Computed values

formula  system  theory  remark  result
bare ruthenium(0001)  reaction Cu(dmap)2 → Cu(dmap)* + dmap* (Cu(dmap)2 = bis(1-dimethylamino-2-propoxo)copper), 1.57 nm² of surface per supercell  optB88-vdW//r2SCAN+rVV10  r2SCAN+rVV10 missed its lab check on barriers; a higher saddle may lie on the way  transition-state energy (relative to the separated reactants) -2.99 eV
clean TiN (100) facet  reaction [C2H4S2]H* + Ru(EtCp)2 → [C2H4S2]Ru(EtCp)* + EtCpH (Ru(EtCp)2 = bis(ethylcyclopentadienyl)ruthenium) at a full inhibitor layer of 1,2-ethanedithiol (bound by ethanedithiol → C2H5S2* + ½ H2; 3.4 per nm²), 1.78 nm² of surface per supercell  optB88-vdW//r2SCAN+rVV10  not checked against measurements; an unconfirmed saddle; other bonds change too; the reference layer relaxed to a lower form  transition-state energy (relative to the separated reactants) 1.46 eV; activation barrier (from the adsorbed state) 2.52 eV
a-Al$_{2}$O$_{3}$ slab with 7.2 surface OH per nm²  reaction O-[C6H12BO2]* + MoO2Cl2 → O-MoO2Cl* + [C6H12BO2]Cl at a full inhibitor layer of pinacolborane (bound by HBpin + H* → BC6H12O2* + H2; 2.7 per nm²), 1.11 nm² of surface per supercell  HSE06-D3(BJ)//r2SCAN+rVV10  not checked against measurements; an unconfirmed saddle; one patch of a glass that a learned potential made; the slab has a lower form  transition-state energy (relative to the separated reactants) 0.18 eV; activation barrier (from the adsorbed state) 0.90 eV
bare tungsten(110)  reaction [C4H9S]* + SiH2(NEt2)2 → NEt2* + [C4H9S]SiH2(NEt2) (SiH2(NEt2)2 = bis(diethylamino)silane) at a full inhibitor layer of butanethiol (bound by BuSH → C4H9S* + ½ H2; 6.1 per nm²), less one molecule per cell,, 1.48 nm² of surface per supercell  rev-vdW-DF2//r2SCAN+rVV10  not checked against measurements; from a constrained structure, not a true saddle; the reference layer relaxed to a lower form  transition-state energy (relative to the separated reactants) 4.00 eV; activation barrier (from the adsorbed state) 4.56 eV
a-HfO$_{2}$ slab with 6.7 surface OH per nm²  reaction [C2H4S2]H* + Hf(NMe2)4 → [C2H4S2]Hf(NMe2)3* + HNMe2 (Hf(NMe2)4 = tetrakis(dimethylamido)hafnium) at a full inhibitor layer of 1,2-ethanedithiol (bound by ethanedithiol + OH* → C2H5S2* + H2O; 3.3 per nm²), less one molecule per cell,, 1.19 nm² of surface per supercell  HSE06-D3(BJ)//r2SCAN+rVV10  not checked against measurements; one patch of a glass that a learned potential made  transition-state energy (relative to the separated reactants) -0.79 eV; reaction energy (from the separated reactants to the adsorbed products) -1.54 eV; reaction energy (from the separated reactants to the separated products) -0.92 eV
bare molybdenum(110)  reaction MoCl5 → MoCl5* (between the inhibitors) at a full inhibitor layer of hexanethiol (bound by HexSH → C6H13S* + ½ H2; 5.9 per nm²), less one molecule per cell,, 1.54 nm² of surface per supercell  r2SCAN+rVV10  not checked against measurements; the inhibitors move aside, over an unknown barrier; the reference layer relaxed to a lower form; the top may be a constrained point on the way into the layer  transition-state energy (relative to the separated reactants) -1.22 eV
bare copper(111)  reaction [C4H7O2]* + Hf(NMe2)4 → NMe2* + [C4H7O2]Hf(NMe2)3* (Hf(NMe2)4 = tetrakis(dimethylamido)hafnium) at a full inhibitor layer of butanoic acid (bound by nPrCOOH → C4H7O2* + ½ H2; 6.1 per nm²), less one molecule per cell,, 1.48 nm² of surface per supercell  optB88-vdW//r2SCAN+rVV10  not checked against measurements  transition-state energy (relative to the separated reactants) 1.72 eV; activation barrier (from the adsorbed state) 2.52 eV
a-SiO$_{2}$ slab with 4.1 surface OH per nm²  reaction OH* + Si(OH)(OtBu)3 → C12H27O4Si* + H2O (Si(OH)(OtBu)3 = tris(tert-butoxy)(hydroxy)silane) at a full inhibitor layer of (dimethylamino)trimethylsilane (bound by SiMe3(NMe2) + H* → SiC3H9* + C2H7N; 2.8 per nm²), 1.45 nm² of surface per supercell  ωB97M-V//r2SCAN+rVV10  not checked against measurements; one patch of a glass that a learned potential made; the slab has a lower form  transition-state energy (relative to the separated reactants) 1.78 eV; activation barrier (from the adsorbed state) 2.61 eV; shift of the transition-state energy by the inhibitor (inhibited less uninhibited surface, each at its best site) 1.83 eV; reaction energy (from the separated reactants to the separated products) 1.45 eV
Si(100)-(2×1), with one H on each dimer atom, carrying the product of Si-H* + MoO2Cl2 → Si-MoO2Cl* + HCl (with one of its O inserted into a bond of the surface)  reaction MoOCl(μ-O)* + H2 → MoHCl(OH)(μ-O)*, 1.18 nm² of surface per supercell  r2SCAN+rVV10  not checked against measurements; a barrierless path may exist; a spin crossing wasn't calculated; a structure isn't fully relaxed; its electronic state is in doubt; the path was followed in a higher electronic state; the precursor's own reaction is doubtful  transition-state energy (relative to the separated reactants) 0.89 eV
Mo native oxide, modeled as a-MoO$_{3}$ with 4.1 OH/nm²  reaction O-H* + Ru(EtCp)2 → O-Ru(EtCp)* + EtCpH (Ru(EtCp)2 = bis(ethylcyclopentadienyl)ruthenium) at a full inhibitor layer of butanethiol (bound by BuSH + OH* → C4H9S* + H2O; 4.1 per nm²), less one molecule per cell,, 1.46 nm² of surface per supercell  HSE06-D3(BJ)//r2SCAN+rVV10  not checked against measurements; a spectator ligand has slipped on or left its metal; from a constrained structure, not a true saddle; one patch of a glass that a learned potential made  transition-state energy (relative to the separated reactants) 1.34 eV; activation barrier (from the adsorbed state) 2.17 eV; shift of the transition-state energy by the inhibitor (inhibited less uninhibited surface, each at its best site) 1.49 eV
bare tantalum(110)  reaction HfCl4 → HfCl3* + Cl* at a full inhibitor layer of aniline (bound by aniline → C6H6N* + ½ H2; 2.4 per nm²), less one molecule per cell,, 1.23 nm² of surface per supercell  optB88-vdW//r2SCAN+rVV10  not checked against measurements  transition-state energy (relative to the separated reactants) -2.48 eV; activation barrier (from the adsorbed state) 0.55 eV; shift of the transition-state energy by the inhibitor (inhibited less uninhibited surface, each at its best site) 0.28 eV; reaction energy (from the separated reactants to the adsorbed products) -2.47 eV
wurtzite-type CoO(0001) surface with a bridging OH coverage of 5.7 nm⁻² (model of the native oxide of Co)  reaction O-H* + HfCl4 → O-HfCl3* + HCl at a full inhibitor layer of 3-hexyne (bound by hexyne + H* → C6H11*; 2.8 per nm²), less one molecule per cell,, 1.40 nm² of surface per supercell  HSE06-D3(BJ)//r2SCAN+rVV10  not checked against measurements; from a constrained structure, not a true saddle; the products lie above the transition state  transition-state energy (relative to the separated reactants) -2.26 eV; shift of the transition-state energy by the inhibitor (inhibited less uninhibited surface, each at its best site) 0.45 eV